Q: What does optB88-vdW//rev-vdW-DF2 give for RuCl2(CO)3 on Ru(0001) with 7.9 preadsorbed O atoms per nm² (lateral cell area: 1.02 nm²) (remark: the same calculation in rev-vdW-DF2 missed its lab check on clean surfaces; an adsorbed state may be short-lived; it may split as it lands)?
A: The change in adsorption energy from the clean surface (positive if weaker) is 1.99 eV.

Task: estimate the r2SCAN+rVV10//rev-vdW-DF2 result for H2O coadsorbed with EtCp on Ir(111) (EtCp preadsorbed at 1.9 nm⁻²) (lateral cell area: 1.61 nm²) (remark: the same calculation in rev-vdW-DF2 missed its lab check on clean surfaces; the clean surface's cell may differ in width; it binds differently on the clean surface).
Answer: change in adsorption energy from the clean surface (positive if weaker) 0.13 eV

Q: What does r2SCAN+rVV10//rev-vdW-DF2 give for the N2O adsorbate on Rh(111) precovered with acetylacetonate (acac) at an areal density of 1.9 nm⁻² (1.57 nm² cell, acac: acetylacetonate) (remark: the same calculation in rev-vdW-DF2 missed its lab check on clean surfaces; the slab's lower magnetic state isn't used; the clean surface's cell may differ in width)?
A: The change in adsorption energy from the clean surface (positive if weaker) is -0.03 eV.